When Ge2 Mo1 [Fddd] is calculated with DFT (r2SCAN), the formation enthalpy is -0.1 eV/atom.

We ran r²SCAN+rVV10 on C1 Ga2 Ta2 [P6₃/mmc] and found that its formation enthalpy is -0.5 eV/atom.

We ran DFT (r2SCAN) on Hf2 N1 Pt1 [Cmcm] and found that its formation enthalpy is -1.5 eV/atom.

We ran DFT (r2SCAN) on O1 Y3 [R3̄c] and found that its formation enthalpy is -1.5 eV/atom.

We ran DFT (r2SCAN) on Au1 Cu4 Er1 [F4̄3m] and found that its formation enthalpy is -0.4 eV/atom.

When Bi1 Mg6 O30 Rh1 Sn10 [Cm] is calculated with hybrid DFT (HSE06), the formation enthalpy is -1.8 eV/atom.

We ran DFT (r2SCAN) on Ge1 Mg2 Pt4 [P4/mmm] and found that its formation enthalpy is -0.7 eV/atom.

We ran DFT (r2SCAN) on C4 Sc4 Zr1 [I4/m] and found that its formation enthalpy is -0.5 eV/atom.

We ran DFT (r2SCAN) on Al2 O4 V1 [Imma] and found that its formation enthalpy is -2.8 eV/atom.

When Y5TaN6 [C2/m] is calculated with DFT (PBEsol), the formation enthalpy is -1.8 eV/atom.

We ran r²SCAN+rVV10 on Al2 Ge5 O13 [P1̄] and found that its formation enthalpy is -2.2 eV/atom.

When C3 Nb2 Ti2 [C2/m] is calculated with DFT (r2SCAN), the formation enthalpy is -0.8 eV/atom.

We ran DFT (r2SCAN) on B2 N2 Sn1 Zr4 [R3m] and found that its formation enthalpy is -1.3 eV/atom.

We ran r²SCAN+rVV10 on Mo7Tc2Tl [P4/nmm] (no spin) and found that its formation enthalpy is 0.1 eV/atom.

When Ag5 Cu2 I8 [P4̄2m] is calculated with DFT (r2SCAN), the formation enthalpy is -0.3 eV/atom.

When Cs1 Pd1 Rh1 Sb2 [I4̄m2] is calculated with r²SCAN+rVV10, the formation enthalpy is -0.5 eV/atom.